H2O adsorbed on Si-terminated Mo3Si(110) precovered with 17.7 O per nm², 1.35 nm² cell; optB88-vdW//rev-vdW-DF2 (remark: the same calculation in rev-vdW-DF2 missed its lab check on clean surfaces; the surface itself rearranges; the layer rearranges into a lower form than its reference; the layer has a lower arrangement that the search missed; may include a further rebuilding of the surface); adsorbate binding energy (negative = attractive) -1.88 eV
Pt(CH2CHCH2)2 adsorbed on Si-terminated PtSi(011) (axes b < a < c) precovered with 15.8 Si per nm², 1.58 nm² cell; r2SCAN+rVV10//rev-vdW-DF2 (remark: the same calculation in rev-vdW-DF2 missed its lab check on clean surfaces; the surface itself rearranges; the search may have missed a lower arrangement of the layer); adsorbate binding energy (negative = attractive) -3.28 eV